{"formula": "(110) surface of α-PdCl2", "case": "reaction Pd(PEt3)2* + 2 Cl* → Pd vacancy + PdCl2(PEt3)2(g) at a top Pd atom (originally bonded to 4 Cl), lateral cell area of 1.55 nm²", "xc": "rev-vdW-DF2//r2SCAN+rVV10", "remark": "not checked against measurements", "desorption energy of the etching product [eV]": 2.95}
{"formula": "V_O + 2 F near the a-HfO2/a-InGaZnO4 interface", "case": "2.0 Å into the a-InGaZnO4 from interface 2", "xc": "HISS", "remark": "one site in one model; shallow levels aren't counted; the defect moves or rebonds away from this site", "q(EF = E_VBM), a-InGaZnO4 [e]": 2, "stable charge q with the Fermi energy at the amorphous InGaZnO4 conduction-band edge [e]": 0.00}
{"formula": "alpha-AlF3", "case": "vanadium at the aluminum position", "xc": "DD-RSH-CAM", "r_min(V–F), charge state q = +2 [Å]": 1.73, "magnitude of the V displacement from its lattice site for defect charge +2 [Å]": 0.00, "r_min(V–F), charge state q = +1 [Å]": 1.78, "magnitude of the V displacement from its lattice site for defect charge +1 [Å]": 0.00, "r_min(V–F), charge state q = 0 [Å]": 1.88, "magnitude of the V displacement from its lattice site for defect charge 0 [Å]": 0.00}
{"formula": "gaseous InC13H29N2O2, the monomer of In2(C12H26N2O2)2(Me)2 (C12H26N2O2 has SMILES CN(C)CCN(CC(C)(C)[O-])CC(C)(C)[O-])", "case": "from the crystal with space group P21/c, 2 formula units per primitive cell, hypothetical packing copied from the Al analogue", "xc": "rev-vdW-DF2", "electric dipole moment [D]": 5.08}
{"formula": "gaseous V(NMe2)3", "case": "name: tris(dimethylamido)vanadium", "xc": "binary-encounter-Bethe (BEB) theory on G0W0 levels//ωB97X-D3(BJ)", "remark": "not checked against measurements", "total electron impact ionisation cross-section at 50 eV [Å²]": 29.9, "total electron impact ionisation cross-section at 70 eV [Å²]": 31.5, "total electron impact ionisation cross-section at 100 eV [Å²]": 30.7, "total electron impact ionisation cross-section at 200 eV [Å²]": 24.4, "total electron impact ionisation cross-section at 500 eV [Å²]": 14.4, "total electron impact ionisation cross-section at 1000 eV [Å²]": 8.75}
{"formula": "alpha-Al2O3", "case": "Y_Al-C_O pair, charge -1, spin 1/2, about C1 symmetry, nucleus: Al with 5 O at 1.85 to 2.04 Å and 1 C at 1.91 Å, 1.91 Å from the atom with the most spin", "xc": "HSE06", "remark": "the isotropic part lacks core polarization", "smallest-magnitude principal value of the ²⁷Al hyperfine tensor [MHz]": -32.7, "²⁷Al principal hyperfine constant Aii (middle in magnitude) [MHz]": -40.2, "principal ²⁷Al hyperfine coupling of largest magnitude [MHz]": -40.6}
{"formula": "wurtzite BeO", "case": "Li_Be-B_Be pair, charge 0, atom: Li with 4 O at 1.80 to 1.86 Å, part of the defect", "xc": "r²SCAN", "ground-state partial charge on lithium from Bader analysis [e]": 0.82}
{"formula": "fourth transition state in the aqueous cleavage of the Ti-N bond of TiF3-NHTi(OH)3 (a cluster model of the oxidised surface of a nitride of Ti) by H2O2 (keeping its O-O bond)", "case": "3 further explicit waters, etchant at 1 mol/L, a path on which the metal first binds the new group; at this point: Ti-N breaks", "xc": "B3LYP-D4/C-PCM", "distance between the central Ti and the leaving N [Å]": 2.900, "magnitude of the imaginary wavenumber [cm⁻¹]": 95}
{"formula": "surface-mediated loss of the CH2C(CH)CH2 ligand, Ru(CH2C(CH)CH2)* → Ru* + CH2C(CH)CH2*, on Al/Ru-terminated RuAl(110)", "xc": "rev-vdW-DF2", "remark": "this method missed its lab check; the barrier may be far too high, as the path may not begin at the reactant's lowest pose", "energy barrier for the surface reaction from the adsorbed initial state [eV]": 1.03}
{"formula": "bare Ti(0001) substrate", "case": "ordered monolayer of the thiol C12H26S (R-SH → RS* + ½ H2, R = dodecyl), 4.49 molecules per square nanometre, with 1 in the computational cell", "xc": "BEEF-vdW on rev-vdW-DF2 geometries", "remark": "not checked against measurements; r2SCAN+rVV10's magnetism here may be an artefact; without spin, though the layer may be magnetic", "SAM formation energy per molecule vs the unfunctionalized surface and gas-phase precursor (negative if exothermic) [eV]": -3.14}
{"formula": "amorphous Ga2O3", "case": "O atom (bonded to 3 Ga at 1.83 to 1.91 Å), quenched sample no. 8, free of defects", "xc": "LAK on r2SCAN geometries", "remark": "such values missed their lab check; a learned potential made the glass", "¹⁷O quadrupolar coupling constant C_Q [MHz]": 5.31}
{"formula": "nitrogen vacancy with an added chlorine atom near the interface of SiO2 deposited on GaN(1-100)", "case": "z = 0.5 Å into GaN, with z = 0 at interface 1", "xc": "HISS", "remark": "one site in one model; includes a wider rearrangement of the stack; the carrier is trapped on other atoms nearby; its depth differs with its charge; not checked against measurements", "binding energy Eb referenced to an isolated Cl atom, positive for a bound state, with the defect charge unchanged at 0 [eV]": 2.92}
{"formula": "HfZrO4", "sg": "Pc", "case": "C on O's site next to Ti on Hf's site, polar orthorhombic phase, Hf and Zr in alternate (001) planes, charge +1, spin 1/2, on the O site with 2 Hf and 1 Zr at a mean 2.11 Å, about C1 symmetry, nucleus: Ti with 6 O at 1.96 to 2.33 Å and 1 C at 2.02 Å, part of the defect, 2.02 Å from the atom with the most spin", "xc": "HSE06", "remark": "transition-metal guests' couplings missed their lab check; this charge is never the stable one; much of the isotropic part may be the PAW potential's error; the orbital term is left out, and may be large", "A_iso(⁴⁷Ti) [MHz]": 0.36}
{"formula": "a-InZnO (In:Zn = 1:5)", "case": "Zn atom (bonded to 4 O; 3.93 Å from the defect) at an O vacancy holding two H (charge +2; as one H on metal and a hydroxyl; the missing O was bonded to 2 In and 2 Zn; nearest metals Zn at 1.9 Å, Zn at 1.9 Å, In at 2.6 Å, In at 2.9 Å and Zn at 3.3 Å)", "xc": "LAK on r2SCAN geometries", "remark": "such values missed their lab check; a learned potential made the glass", "nuclear quadrupole coupling constant C_Q of ⁶⁷Zn [MHz]": -7.8}
{"formula": "freestanding (001)-oriented monoclinic ZrO2 (P21/c) thin film with a thickness of 6 cation layers", "case": "(2×1) surface supercell, unpassivated, 1 Ta_Zr + 1 N_O per 54 Å², dopants in the subsurface (second) cation layer", "xc": "PBEsol on r2SCAN+rVV10 geometries", "remark": "the same calculation in r2SCAN+rVV10 missed its lab check", "segregation energy from the film center, negative if favorable [eV per Ta]": -0.088}
{"formula": "gas-phase protolysis WH2Cp2 + CH3C(O)OH → WH(CH3C(O)O)Cp2 + H2", "xc": "transition-state theory with Eckart tunneling on PBE0-D3(BJ)//ωB97X-D3(BJ)", "remark": "the same calculation in ωB97M-V missed its lab check on rates", "log10 k at 100 °C (high-pressure limit, k in cm³ molecule⁻¹ s⁻¹)": -37.2, "log10 k at 200 °C (high-pressure limit, k in cm³ molecule⁻¹ s⁻¹)": -32.4, "log10 k at 300 °C (high-pressure limit, k in cm³ molecule⁻¹ s⁻¹)": -29.2, "log10 k at 400 °C (high-pressure limit, k in cm³ molecule⁻¹ s⁻¹)": -26.9}